Calculated properties

Within GAM, Cu2As [Fm-3m] (same cell size and shape as Rh2As) is found to have a mean density of states in a window of roughly ±0.2 eV centred on EF of 0.400 states/eV per atom, a Fermi velocity averaged over the Fermi surface of 7.841 10⁵ m/s, a Drude plasma energy ħω_p averaged over directions of 6.587 eV and a direction-averaged ρλ of 9.315 10⁻¹⁶ Ω m².
Within WC, MgScCuZn [F-43m] is found to have a mean density of states in a window of roughly ±0.2 eV centred on EF of 0.533 states/eV per atom and a Fermi velocity averaged over the Fermi surface of 5.356 10⁵ m/s.
Within r2SCAN, Ti4C2PS [P-6m2] is found to have a mean density of states in a window of roughly ±0.2 eV centred on EF of 0.416 states/eV per atom.
Within PBEsol, AuCu I (-0.8% [001] uniaxial strain) is found to have a mean density of states in a window of roughly ±0.2 eV centred on EF of 0.289 states/eV per atom.
BaMgGa [P4/nmm] (on the lattice of BaMgSi) was studied in WC, where its mean density of states in a window of roughly ±0.2 eV centred on EF equals 0.747 states/eV per atom.
Ti4TaMo3Al2 [P4mm] was studied in PBEsol, where its mean density of states in a window of roughly ±0.2 eV centred on EF equals 0.796 states/eV per atom, its VRH shear modulus G equals 51.44 GPa, its Hill Young's modulus EH equals 139.2 GPa, its elastic stiffness constant C11 equals 246.9 GPa, its elastic stiffness constant C12 equals 130.3 GPa and its elastic stiffness constant C13 equals 109.3 GPa.
Sb2Ga2PAs3 [Pmm2] was studied in PBEsol+D3(BJ), where its mean density of states in a window of roughly ±0.2 eV centred on EF equals 0.502 states/eV per atom.
Zr2FeRh [P4/mmm] was studied in LDA, where its mean density of states in a window of roughly ±0.2 eV centred on EF equals 0.771 states/eV per atom, its Fermi velocity averaged over the Fermi surface equals 3.805 10⁵ m/s, its spin polarization near EF equals 25.81 % and its largest on-site spin moment equals 0.894 μB.